DFT results

compound	functional	remark	calculated bandgap energy [eV]
zircon-type HoAsO4	r²SCAN	4f levels left out	4.82